1. monoclinic Ga2O3, complex of an oxygen interstitial and gallium-site titanium, charge -1, on the Ga site with 6 O at 1.94 to 2.07 Å, atom: Ga with 5 O at 1.89 to 1.93 Å, 1.9 Å from the defect: DFT (r2SCAN) Bader charge of Ga (ground state) 1.95 e, change in the Bader charge of Ga (from the perfect crystal) 0.04 e
2. zinc-blende GaAs in F-43m, complex of arsenic-site silicon and a gallium-on-arsenic antisite defect, charge -1, atom: Ga with 4 Ga at 2.37 to 2.82 Å, part of the defect: DFT (r2SCAN) Bader charge of Ga (ground state) 0.01 e
3. zinc-blende GaSb in F-43m, Te on Sb's site, charge +1: DFT (r2SCAN) Bader charge of Ga (mean over 4 atoms 2.8 Å from the defect's centre) 0.37 e, Bader charge of Sb (mean over 9 atoms 4.3 Å from the defect's centre) -0.31 e, Bader charge of Sb (mean over 2 atoms 4.4 Å from the defect's centre) -0.31 e
4. cubic GaP, complex of phosphorus-site oxygen and phosphorus-site nitrogen, charge +1: DFT (r2SCAN) Bader charge of Ga (one atom 3.8 Å from the defect's centre) 1.01 e, Bader charge of Ga (one atom 4.1 Å from the defect's centre) 0.94 e, Bader charge of P (mean over 2 atoms 4.9 Å from the defect's centre) -0.80 e, Bader charge of P (mean over 2 atoms 5.2 Å from the defect's centre) -0.81 e, Bader charge of P (one atom 5.7 Å from the defect's centre) -0.80 e